First-principles data

Formula & Space group & Functional & ρ$_{calc}$ [g cm⁻³] & Energy relative to competing phases [meV/atom] & Cohesive energy (E$_{coh}$) [eV per atom] \\
\hline
Cd$_{2}$In$_{2}$O$_{5}$ & Ima2, #46 & DFT-r2SCAN & 7.19 & 119 & 3.83 \\